formula	symmetry	case	method	remark	result
Si(001) 2×1 surface without co-adsorbates	-	reaction SiH3* → SiH2* + H* (decomposition of an adsorbed fragment; the group's H moves to a surface Si atom that is bonded to its site, and its Si atom bonds to a surface Si atom that is bonded to its site) at neighbouring atoms of two dimers in one row (Si-SiH3 and Si-H), 2.36 nm² supercell	RPBE//r2SCAN+rVV10	not checked against measurements; a state with two lone dangling bonds may have a lower, spin-polarized form	reaction energy ΔE 0.03 eV
Cu	Fm-3m, no. 225	ledge along [001] on the (110)-oriented surface, no reconstruction, monolayer-high, from the (320) vicinal surface with 6.3 Å wide terraces	RPBE on rescaled PBEsol geometries	the same calculation in r2SCAN+rVV10 missed its lab check	step energy per repeat unit along the edge 123 meV; step line energy 33.3 meV/Å
β-SiC	-	Co atom occupying a Si lattice site (Co_Si), most stable configuration of each charge state	HSE	not checked against measurements	ε(+/0) − Ev 0.98 eV; pressure derivative of the (+1/0) level position above the valence-band maximum 12 meV/GPa; linear pressure coefficient of E_CBM − ε(+1/0) -14 meV/GPa
α-Al₂O₃	R-3c, no. 167	Hf atom occupying an Al lattice site (Hf_Al), charge 0, spin 1/2, about C3 symmetry, nucleus: Al with 6 O at 1.85 to 1.99 Å, 5.02 Å from the atom with the most spin, mean of 3 alike	PBEsol on HSE06 geometries	-	²⁷Al CQ 2.37 MHz; atomic spin population (Voronoi partitioning) 0.003 electrons
the gas-phase ligand exchange MoO2Cl2 + SiH3N(CH3)2 → MoO2(N(CH3)2)Cl + SiH3Cl	-	-	PBE0-D3(BJ)//ωB97X-D3(BJ)	not checked against measurements	H(products) − H(reactants) at 298 K -33.8 kJ mol⁻¹
free-standing (110) slab of tetragonal (P42/nmc) HfO₂ with 6 cation layers	-	Miller indices referred to a 3.6 × 3.6 × 5.2 Å cell, under +1.5% biaxial strain, clean surfaces, symmetry-constrained	r2SCAN+rVV10	the same calculation in HSE06 missed its lab check; keeps its phase only while its symmetry is held; the k-mesh can miss a band edge	ionisation potential from the bulk valence band maximum averaged over the two faces 8.15 eV
ordered Ge₀.₂₅Si₀.₇₅	P-4m2, no. 115	Fe atom occupying a Si lattice site (Fe_Si), ordered alloy, Wyckoff position 2g with 2 Si and 2 Ge neighbors at an average distance of 2.38 Å	r²SCAN	-	unpaired-electron count n_unp at a net charge of 0 4; Fe local moment for q = 0 (PAW sphere) 3.17 Bohr magnetons
indium gallium oxide (amorphous, 3 In per 1 Ga)	-	O atom (bonded to 2 In and 2 Ga at 1.88 to 2.19 Å), undefected host, quenched structure no. 4	r2SCAN with semicore states	such values missed their lab check; a learned potential made the glass	C_Q (e²qQ/h) of ¹⁷O -2.71 MHz
bcc Mo(110) / 3.5 O atoms per nm² / bcc W(110) junction	-	lowest layer listed first, strain within 0.3%, close-packed rows parallel	PBEsol with spin–orbit coupling + Landauer transport	the same calculation in r2SCAN missed its lab check on sharp joins of pure metals; an idealized interface	RA 0.705 fΩ m²; mean probability of electron backscattering into the lower Mo for incidence from that side 52.5 %; mean electron reflection probability for incidence from the upper W 26.0 %; conductance per area from the Landauer formula 0.5566 ×10¹⁵ S/m²
the aqueous cleavage of the Si-O bond of Si(OH)3-OSi(OH)3 (a cluster model of SiO2) by water (helped by H3PO4)	-	3 further explicit waters, etchant at 1 mol/L, associative path	LC-ωPBE-D3(BJ)/SMD//B3LYP-D4	this method missed its lab check; the change with temperature is unreliable; a lower path may exist	decadic logarithm of the Eyring–Polanyi rate per bond in s⁻¹ at 80 °C with etchant at 1 mol dm⁻³ -2.4; decadic logarithm of the Eyring–Polanyi rate per bond in s⁻¹ at 160 °C with etchant at 1 mol dm⁻³ -1.8
c-In₂O₃	-	interstitial O next to interstitial O (Oᵢ–Oᵢ), most stable configuration of each charge state	DD-r2SCAN	the supercell may bias an open shell's anisotropy; not checked against measurements	(dE_f/dε_∥)_min over orientations, (001) biaxial strain, tension positive, q = +1, EF = E_VBM -221 meV/%; maximum dE_f/dε over defect orientations for biaxial tensile strain in the (001) plane, q = +1, EF at the VBM -187 meV/%; strain sensitivity of the defect formation energy under [110] uniaxial tensile stress, signed minimum over orientations (q = +1, Fermi level at VBM) -138 meV/%; max ∂E_form/∂ε for [110] uniaxial stress, tension positive, maximum taken over orientations, charge state q = +1, εF = VBM -15 meV/%
SiO₂ on the (110) surface of Si₀.₇₅Ge₀.₂₅ constrained in plane to the silicon lattice	-	added O atom (bonded to 2 Si at 1.61 to 1.62 Å with an angle of 136°; 0.3 Å into the Si0.75Ge0.25 from the interface) at interstitial O (charge 0; 0.3 Å into the Si0.75Ge0.25 from the interface) in a stack	HSE	one small model of the interface	ground-state intrinsic atomic orbital charge q_IAO of O -0.89 e
gaseous SnCl2(NHMe2)	-	-	PBE0-D3(BJ)	-	interatomic distance between the central tin atom and the chlorine atom of the ligand 2.421 Å; interatomic distance between the central tin atom and the nitrogen atom of the ligand 2.360 Å; IAO partial charge of the central Sn atom 0.69 e; Bader charge of the central Sn atom 1.19 e
wurtzite GaN	-	interstitial N (Nᵢ), μ_tot(q = +2) = 1 μB, μ_tot(q = +1) = 2 μB	r²SCAN	one charge would lose its carrier to a band	mass-weighted displacement ΔQ between charge states +2 and +1 2.05 amu^½ Å; peak atomic displacement for the +2/+1 charge-state pair 0.16 Å
(2×1)-reconstructed Ge(100) surface with each dimer atom capped by a single H	-	band of the umbrella of CH3 bonded to Si (3 modes per cell) at the reacting site after the step Ge-H* + SiMe3(NMe2) → Ge-SiMe3* + HNMe2, 1.3 nm² surface cell	r2SCAN+rVV10	the product may have lower forms	min. harmonic freq. in the band 1254 cm^-1; position of the band's highest-lying mode in the harmonic approximation 1268 cm^-1
amorphous SiO₂ surface with 4.1 OH groups per nm²	-	band of the antisymmetric Si-O stretch of O bonded to two Si (one mode per cell) at the reacting site before the step O-H* + O-SiCl3* → (O)2SiCl2* + HCl (earlier: SiCl4 binds at O-H and loses Cl as HCl), 1.5 nm² surface cell	GGA-PBEsol	not checked against measurements; one small patch, and a learned potential made the glass; rough, from few k-points	infrared intensity per cell, sum of the two in-plane polarizations 270 km/mol